| Crystal | Case | Method | Remark | Transition level above valence band of amorphous InGaZnO4 (0/-1) [eV] | Transition level below conduction band of amorphous InGaZnO4 (0/-1) [eV] | Transition level above valence band of amorphous SiO2 (0/-1) [eV] | Transition level below conduction band of amorphous SiO2 (0/-1) [eV] |
|---|---|---|---|---|---|---|---|
| Zn-on-Si substitutional defect near the amorphous SiO₂/amorphous InGaZnO₄ heterointerface | within a-SiO₂, 0.8 Å beyond interface 2, first shell of 4 O | DFT-HSE06 | one site in one model; a metastable level; includes a wider rearrangement of the stack; involves a charge at which the stack's own anions bond to each other; not converged with the cell's size; this method missed its lab check | 1.84 | 0.78 | 2.95 | 4.53 |